First-principles data

Within DFT (LDA), the (1 1 0) face of AlCoIrPt (P4mm) (slab thickness = 3.9 Å) (remark: doubtful) is found to have a spin polarisation near the Fermi level of -48.55 %.

The (1 0 0) face of LuScO3 (lutetium scandate) (Pnma) (slab thickness = 5.6 Å) was studied in DFT (r2SCAN), where its theoretical smallest direct gap equals 3.340 eV.

Within DFT-PBEsol, BiKPb (P6_3mc) is found to have a volume of 38.8 Å³/atom.

A neutral Si-on-Te antisite in a sheet of SiTe3Y (40 atoms/cell) was studied in DFT (r2SCAN), where its electron affinity equals 4.81 eV.

The (0 0 1) face of Ga3La (C2/m) (slab thickness = 13.9 Å) was studied in DFT (LDA), where its work function equals 4.05 eV.

Within r²SCAN+SOC, the (100) surface of NbPt2 (Immm) (7.0 Å film) is found to have a surface energy of 2.40 J/m2.

A neutral Cu-on-Ag antisite (next to 6 Ag and 6 Cu) in Ag5Cu4 (P31m) (Ag-rich environment, 27 atoms per supercell) was studied in hybrid DFT (HSE06) (remark: doubtful: it includes the strain energy of another functional's geometry), where its formation energy equals -0.23 eV.

Within DFT-PBEsol, Pd substituting for Pt in Fe3Pt (R-3m) (1 in 8) is found to have a substitution energy of 0.39 eV.

Within DFT-PBEsol, a N atom occupying an O lattice site (site 1 of 9) in AlGaO3 (Cm) (sublattice concentration 1/27) is found to have a net spin moment of the cell of 1 μB and a largest spin moment on one atom of 0.578 μB.

ZrRuPdGa (I-4m2) was studied in hybrid DFT (HSE06), where its density of states within about 0.4 eV of the Fermi level equals 0.244 states/eV per atom.

Within DFT (r2SCAN), P substituting for As in CsZnAs (C2/m) (1 in 12) is found to have a substitution energy of 0.14 eV.

Within HISS, the (0 0 1) face of AgSeY2 (Cmcm) (slab thickness = 8.3 Å) is found to have a work function of 3.20 eV.

InIr2U2 (P4/mbm) was studied in EV93, where its magnetic moment equals 0.56 μB/atom.

CuGaIrPd (F-43m) was studied in hybrid DFT (HSE06) (remark: doubtful: it includes the strain energy of another functional's geometry), where its formation energy equals -0.44 eV/atom.

Within DFT (r2SCAN), a neutral Fe vacancy in FePt (Pmma) (32-atom cell) is found to have a mean outward shift of the defect site's first shell of neighbours of -0.023 Å and a largest shift of a host atom of 0.062 Å.

Within r²SCAN+SOC, a neutral Bi vacancy in BiCCaLa2 (P4/mmm) (supercell size: 30 atoms, reference: pure elements) (remark: doubtful: it includes the strain energy of another functional's geometry) is found to have a formation energy of 4.23 eV.